First-principles data

* O vacancy decorated with 2 F near the interface of amorphous SiO2 on amorphous InGaZnO4 (model no. 2), 6.6 Å from interface 1 on the amorphous InGaZnO4 side: HSE06 (remark: one site in one model; a nearby site is lower; a lower state of another sort isn't counted; a lower structure may be missing; not checked against measurements) binding energy, positive = bound, referenced to 2 separate F interstitial atoms 7.0 Å into the amorphous InGaZnO4, at EF = EV(a-InGaZnO4) 3.86 eV